DFT results

compound	symmetry	system	functional	remark	electron affinity (EA) [eV]	expt.
Mn2CdBr6	-	2D sheet	GAM	-	3.92	-
alpha-cristobalite beryllium difluoride	-	(001) facet, 5.0 Å thick film	HSE12	-	1.65	-
Ca6S5	C2/m	(010) facet, 6.0 Å thick film	SOGGA	-	2.49	-
ZnBeS2	Pmn21	(100) facet, 10.8 Å thick film	SCAN	-	2.98	-
RhRb3H6	Fm-3m	(110) facet, 12.2 Å thick film	GGA-PBEsol	-	1.46	-
aluminium nitride (AlN)	P42/mnm	(110) facet, 13.1 Å thick film	HSE	-	2.84	AlN (phase not stated): electron affinity 1.9 eV (clean surface, approximate)
AlGa2AsTe3	Cm	(010) facet, 8.2 Å thick film	HSE	-	3.92	-
Li2RbF3	I4/mmm	(100) facet, 5.8 Å thick film	r2SCAN+D3(BJ)-ATM	-	0.56	-
Cd5SSe4	I-4	(100) facet, 14.3 Å thick film	HSE	-	4.73	-
Cd4SnS3Te2	R3m	(11-20) surface, 8.3 Å film	r²SCAN	-	3.74	-
Ba2GeNAs	P21/m	(010) surface, 6.3 Å film	GGA-PBEsol	-	2.56	-
Sn3TiS2Se6	-	2D sheet	SCAN	-	5.89	-
Ge3Se2Te	P21/m	(010) facet, 8.1 Å thick film	r²SCAN	-	4.20	-
Hg3Zn2Te5	Imm2	(100) surface, 4.5 Å film	HSE	-	3.25	-
K2RbP	Fm-3m	(110) facet, 16.8 Å thick film	r2SCAN+SOC	-	1.80	-
Bi2PbPo4	R-3m	2D sheet, 1-layer slab	HISS	-	4.37	-
HgCdMgTe3	Cm	(010) facet, 6.9 Å thick film	SCAN+rVV10	-	3.76	-
Cd2RaP2	P-3m1	(11-20) facet, 8.8 Å thick film	r²SCAN	-	2.90	-
AgInSe2	R3m	(11-20) surface, 8.6 Å film	vdW-DF-C09	-	4.69	-
CsHO	Pnma	(100) facet, 11.0 Å thick film	LDA	-	1.10	-
HgPb2S3	C2/m	(001) facet, 12.0 Å thick film	HSE	-	3.28	-
Ag2TeI6	P-31m	sheet, 4 layers	PBEsol+D3	-	4.50	-
Pb2CdSeTe2	Imm2	(010) surface, 6.2 Å film	GGA-PBEsol	-	3.99	-
ZrBrCl	-	neutral Cl-on-Br antisite in a sheet, 36-atom cell	LDA	doubtful	3.23	-